DFT results

When WSe2 (2H polytype, P63/mmc) containing 6.7×10²⁰ F atoms per cm³ on 2.08% of its Se lattice sites (bulk van der Waals crystal, ordered neutral dopants, lattice fixed at undoped-host r2SCAN+rVV10 values, m (Cs) site, without spin-orbit coupling) is calculated with r2SCAN on r2SCAN+rVV10 geometries (remark: not checked against measurements; another form is close in energy, and other methods may prefer it), the energy of the electron valley a fraction 0.25 from K toward H, referenced to the CBM, undoped host is 0.255 eV, the change upon doping in the energy offset from the CBM of the conduction valley at fractional position 0.25 on the path from K to H is -0.016 eV, the energy of the K valence-band valley below the valence-band maximum in the undoped host is 0.224 eV and the Δ(E_VBM − E_K) of the valence valley at K on doping is 0.009 eV.